1. clean GaSb (110) facet, reaction Ga(C2H5)3(g) → Ga(C2H5)2* + C2H5* (dissociative adsorption; Ga(C2H5)2 goes to the Sb atom and C2H5 to the Ga atom) at two bonded surface atoms (bare Ga and bare Sb), in-plane supercell area 1.58 nm²: r2SCAN+rVV10 TS distance between the Ga and Sb atoms that become bonded 2.70 Å, TS distance between the C and Ga atoms that become bonded 2.14 Å, d(Ga–C) at the TS (bond cleaved) 2.48 Å, lower bound on the imaginary frequency of the transition state 36 cm^-1